Simulation summary

Mo (Im-3m), Bi solute substituting for Mo at the edge dislocation with Burgers vector 1/2⟨111⟩, Burgers vector 1/2⟨111⟩, line along ⟨112⟩, glide plane (110), one defect per 7.7 Å of line by DFT (PBEsol) -> shortest interatomic distance to Bi at the core 2.78 Å, Loewdin partial charge of the bismuth atom at the dislocation core -0.08 e, lowest-energy site to core center distance 1.8 Å, excess Voronoi volume of the lowest-energy site, evaluated in the undecorated dislocation core 15.5 %